DFT results

Sc6InAlN8 in Cm / DFT-r2SCAN / calculated largest Eg near the Fermi energy 0.975 eV / calculated HOMO-LUMO energy gap ΔEHL 0.975 eV
GeSi2 in P63/mmc, Sb substituting for Ge, 1 in 12 / rev-vdW-DF2 (remark: doubtful: it includes the strain energy of another functional's geometry) / substitutional energy 0.97 eV
AmSb in R-3m, Cd substituting for Sb, 1 in 14 / PBEsol+SOC / total magnetic moment per cell 0.000 μB / max. atomic spin moment ms 6.031 μB / magnitude of the largest atomic orbital magnetic moment 1.098 μB
LiInPb₂O₆ in R3, Hg_{In} defect, 1 in 4 / DD-RSH-CAM / total magnetic moment per cell 1 μB / max. atomic spin moment ms 0.205 μB
BaLaTe₂ in P4/mmm, Se_{Te} defect (next to 4 Ba and 2 La), 1 in 16 / PET-MAD-S 1.6 (machine-learned potential) / substitutional energy -0.61 eV
SnSi7Ge8 in Amm2, neutral Si vacancy (site 4 of 4), 32-atom cell, from the pure elements / PET-MAD-S 1.6 (machine-learned potential) / E_f 2.54 eV
LaGa₂Ge₂ in P3̄m1, (112̄0) facet, 8.8 Å film / DFT-PBEsol / surface energy 0.88 J m-2
HfZrCTe in P6₃mc, neutral Cᵢ defect, 32-atom cell / DFT-HSE06 / density of electronic states g(E) within roughly 0.4 eV on either side of the Fermi level 0.241 states/eV per atom
Pt₄Ni₅ in I4/mmm, (100) facet, 15.6 Å film / HSEsol (remark: doubtful: the cells may be in different spin or electronic states, so their differences needn't come from the stated change) / electron work function 4.68 eV
SrGa₅ in P6/mmm, (112̄0) facet, 4.6 Å film / DFT-r2SCAN / surface energy 0.60 J m-2
MnPt₂Pd₆ in C2/m / DFT-PBEsol (remark: not the ground state) / calculated energy band gap 0.00 eV
RuCoGaGe in F4̄3m, (110) facet, 8.3 Å film / DFT-PBEsol / surface energy 1.38 J m-2